Simulation summary

With r2SCAN+U, we obtain for monoclinic lithium nickel oxide Li2NiO3 (C2/c, No. 15) an energy of a vacancy of O in a face of 0.37 eV.
With r²SCAN, we obtain for orthorhombic niobium iridium boride Nb5IrB4 (Pmmn, No. 59) a formation energy of -0.7 eV per atom.
With r²SCAN, we obtain for orthorhombic CsTlLa2Th2Ti2O12 (Pmma, No. 51) a density of 7.10 g/cm³, an energy above competing phases of 47 meV/atom and a cohesive energy of 6.69 eV/atom.
With r2SCAN+rVV10, we obtain for monoclinic aluminum titanium selenide AlTi2Se4 (Pm, No. 6) a net magnetic moment of 0.2 μB per atom.
Calculations on the (010) surface of Zr4NbSi4 (Pnma) with r²SCAN yield a work function of 4.8 eV.
Calculations on hexagonal zirconium tungsten aluminum carbide Zr28WAl13C14 (P-6, No. 174) with r²SCAN yield a volume of 17 Å³ per atom.
Calculations on orthorhombic Li4BeAl6SiO8N4 (Pmn21, No. 31) with r2SCAN+rVV10 yield a net magnetic moment of 0.0 μB per atom.
Calculations on the (133) surface of Ta3MoNi2 (Fmm2) (no spin) with r²SCAN yield a surface energy of 3.1 J/m².
Calculations on MgHf14N14Cl14 (R-3) with r²SCAN yield a computed band gap of 0.0 eV.
Calculations on orthorhombic nickel platinum boride Ni2PtB3 (Cmcm, No. 63) with r²SCAN yield a net magnetic moment of 0.0 μB per atom.
With r²SCAN, we obtain for tetragonal calcium cobalt phosphide CaCo2P2 (I4/mmm, No. 139) a formation energy of -0.9 eV per atom.
Calculations on monoclinic aluminum rhodium oxide Al3RhO6 (Pc, No. 7) with HSE yield a computed least direct gap of 3.99 eV and a computed band gap with spin-orbit coupling of 3.93 eV.
Calculations on monoclinic Hf4Ir2Pd2Sn2SbAs (C2, No. 5) with r²SCAN yield a density of 11.78 g/cm³, an energy above competing phases of 20 meV/atom and a cohesive energy of 5.88 eV/atom.
Calculations on a (0 0 1)-oriented surface of monoclinic intermetallic Ta8Zn3 (C2/m, No. 12) with r²SCAN (remark: on (001), next to Zn) yield a barrier to splitting gaseous H2O in r2SCAN of 0.44 eV, a barrier to splitting adsorbed H2O in r2SCAN of 0.84 eV, a transition-state energy for splitting H2O in r2SCAN of 0.44 eV and an energy of H2O's fragments side by side in r2SCAN of -0.86 eV.
With r²SCAN, we obtain for orthorhombic intermetallic NiIn2 (Fddd, No. 70) a formation energy of -0.2 eV per atom.
Calculations on triclinic bismuth technetium oxide BiTcO5 (P-1, No. 2) with rev-vdW-DF2 yield a computed band gap of 1.8 eV.
With r²SCAN, we obtain for hexagonal tungsten osmium carbide W3OsC2 (P-6m2, No. 187) a shear modulus of 223 GPa and a Young's modulus of 559 GPa.
Calculations on a (3 0 1)-oriented surface of orthorhombic trinickel phosphide (Pnma, No. 62) (spin-restricted) with r2SCAN+rVV10 yield a work function of 5.0 eV.
With r²SCAN, we obtain for triclinic hafnium molybdenum oxide Hf5Mo3O19 (P-1, No. 2) a bulk modulus of 116 GPa.
Calculations on a neutral niobium-site vacancy in hexagonal lithium niobite (P-6m2, No. 187) with r²SCAN yield a change of the net moment by a vacancy of 1 μB.
With r²SCAN, we obtain for trigonal intermetallic W10FeAl (P3m1, No. 156) a largest atomic moment of 2.69 μB, a magnetisation of 0.00 T, a size of the spin polarisation at Fermi level of 0.00 % and a lead of parallel spins over the best other order of -175 meV per magnetic atom.
With HSE, we obtain for Ba3Sr9Bi4I6Br6 (P4/mmm) a formation energy of -1.8 eV per atom.
With r2SCAN+rVV10, we obtain for trigonal rubidium potassium niobium telluride RbKNb2Te4 (P-3m1, No. 164) a bulk modulus of 49 GPa.
Calculations on Lu3BiO6 (Ia-3) with the study of doping limits (r2SCAN, against HSE06's band edges) yield a p-type doping limit above the valence-band top of 0.29 eV and a n-type doping limit below the conduction-band bottom of 1.65 eV.